DFT results

Formula & Symmetry & Case & Functional & Remark & Result \\
\hline
NbPt2Al3 & Pmc21 & (110) surface, 3.7 Å film & DFT (r2SCAN) & doubtful & density of states N(E) averaged over approximately E_F ± 0.2 eV 0.329 states/eV per atom \\
orthorhombic AlSb & Cmcm & - & PBE+D4+SOC & - & density of states N(E) averaged over approximately E_F ± 0.2 eV 0.335 states/eV per atom; ⟨v_F⟩ 8.291 10⁵ m/s \\
orthorhombic Ag₂CuSn & Pmn2₁ & - & DFT (PBEsol) & - & density of states N(E) averaged over approximately E_F ± 0.2 eV 0.270 states/eV per atom \\
orthorhombic Ru₂CoNi (110) surface & Pmmm & 8.4 Å film & r²SCAN+rVV10 & - & density of states N(E) averaged over approximately E_F ± 0.2 eV 1.127 states/eV per atom; DOS spin polarization near E_F 0.13 %; highest spin moment of any atom 1.811 μ_B \\
hexagonal TiAl (112̄0) surface & P6̄m2 & 10.0 Å film & DFT (r2SCAN) & - & density of states N(E) averaged over approximately E_F ± 0.2 eV 0.693 states/eV per atom \\
dhcp Pd (0001) surface & - & 6.8 Å film & DFT (PBE) & - & density of states N(E) averaged over approximately E_F ± 0.2 eV 2.490 states/eV per atom \\
Ru2P & Fm-3m & (111) surface, 9.5 Å film & DFT (r2SCAN) & - & density of states N(E) averaged over approximately E_F ± 0.2 eV 1.256 states/eV per atom \\
marcasite FeTe2 & Pnnm & (001) surface, 7.8 Å film & DFT (PBE) & doubtful & density of states N(E) averaged over approximately E_F ± 0.2 eV 0.912 states/eV per atom \\